| Crystal | Space group | Case | Method | Lattice parameter along the a axis [Å] | c [Å] | ⟨d⟩ from the doped site to its 6 NNs [Å] | Relative change in volume per atom [%] |
|---|---|---|---|---|---|---|---|
| InF3 | R-3c | Ga substituting for In, 1 in 8 | r²SCAN | 5.195 | 14.53 | 1.913 | -3.415 |